{"formula": "STeTi", "case": "2D sheet, +1.5% uniaxial strain in its plane, at right angles to a shortest lattice vector, other dimensions held", "xc": "DFT-PBE", "density of states within about 0.2 eV of the Fermi level [states/eV per atom]": 0.284}
{"formula": "ReS2Te2W", "sg": "P-6m2", "xc": "DFT (LDA)", "density of states within about 0.2 eV of the Fermi level [states/eV per atom]": 0.338}
{"formula": "In2NP", "sg": "R3m", "xc": "DFT-r2SCAN", "density of states within about 0.2 eV of the Fermi level [states/eV per atom]": 0.092}
{"formula": "As3Ga2PSb2", "sg": "R3m", "xc": "DFT-PBE", "density of states within about 0.2 eV of the Fermi level [states/eV per atom]": 0.386}
{"formula": "NbSe4W", "case": "2D sheet", "xc": "GFN1-xTB (tight binding)", "density of states within about 0.2 eV of the Fermi level [states/eV per atom]": 0.680}
{"formula": "MgPtScSi", "sg": "P63mc", "case": "-4.5% uniaxial strain along [1-100], other dimensions held", "xc": "DFT-r2SCAN", "density of states within about 0.2 eV of the Fermi level [states/eV per atom]": 0.379}
{"formula": "FeIrMn2", "sg": "Fm-3m", "case": "-1% uniaxial strain along [001]", "xc": "MS2", "density of states within about 0.2 eV of the Fermi level [states/eV per atom]": 0.596, "mean Fermi velocity [10⁵ m/s]": 3.879, "spin polarisation near the Fermi level [%]": 83.53, "largest spin moment on one atom [μB]": 3.238}
{"formula": "Cu6Ir3Pt", "sg": "P-6m2", "case": "at 4 GPa", "xc": "DFT (LDA)", "density of states within about 0.2 eV of the Fermi level [states/eV per atom]": 0.871}
{"formula": "LaLuNi2O6", "sg": "Imm2", "case": "spins alternating (110) planes", "xc": "DFT-PBEsol", "density of states within about 0.2 eV of the Fermi level [states/eV per atom]": 0.391, "energy relative to the ferromagnetic start [meV per Ni atom]": 1.17}
{"formula": "NbSe2Te2W", "sg": "P3m1", "xc": "LDA (VWN)", "density of states within about 0.2 eV of the Fermi level [states/eV per atom]": 0.592}
{"formula": "CGe3PbSi3", "sg": "Pmm2", "xc": "DFT-PBEsol", "remark": "doubtful", "density of states within about 0.2 eV of the Fermi level [states/eV per atom]": 0.025}
{"formula": "Hf2NO", "sg": "R-3m", "xc": "DFT-PBE", "density of states within about 0.2 eV of the Fermi level [states/eV per atom]": 0.422, "mean Fermi velocity [10⁵ m/s]": 6.561}
{"formula": "alpha-OSn", "sg": "P4/nmm", "case": "+0.5% biaxial strain in the (001) plane", "xc": "PBEsol+D3(BJ)", "density of states within about 0.2 eV of the Fermi level [states/eV per atom]": 0.033}
{"formula": "NbOS", "sg": "Cmmm", "xc": "DFT-PBE", "density of states within about 0.2 eV of the Fermi level [states/eV per atom]": 0.534}
{"formula": "A15 SiV3", "case": "-3% biaxial strain in the (111) plane, other dimensions held", "xc": "AM05", "density of states within about 0.2 eV of the Fermi level [states/eV per atom]": 1.367, "energy relative to the unstrained cell [meV/atom]": 35.70, "mean in-plane stress, positive in tension [GPa]": -16.30}
{"formula": "bcc Fe", "sg": "Im-3m", "xc": "optB88-vdW", "density of states within about 0.2 eV of the Fermi level [states/eV per atom]": 0.996, "mean Fermi velocity [10⁵ m/s]": 4.032, "spin polarisation near the Fermi level [%]": 43.72, "shear modulus (Hill average) [GPa]": 88.70, "Young's modulus (Hill average) [GPa]": 232.3, "elastic constant C11 [GPa]": 296.1, "experimental value": "shear modulus 81.6 GPa (293 K, soft), Young's modulus 210 GPa (α, 293 K), C11 242 GPa (α, single crystal, 293 K, ultrasonic)"}